Simulation summary

[DFT-PBE] kesterite-type copper zinc tin sulfide, gallium substituting for tin (Ga_{Sn}), substitution level 1/4: energy of substitution = -0.69 eV
[r²SCAN+D3(BJ)] indium monosulfide (InS) in P6₃/mmc, free-standing 2D crystal, 2 layers thick: electron effective mass = 0.23 m_0